Calculated properties

## Mg2In5 in P4/mbm
r2SCAN results
enthalpy of formation: -0.1 eV atom⁻¹